First-principles data

PBEsol gives Pb3SnSe4 [No. 221] (remark: doubtful: it includes the strain energy of another functional's geometry) an E_mix (ref. PbSe and SnSe, both Fm-3m) of 5.683 meV atom⁻¹.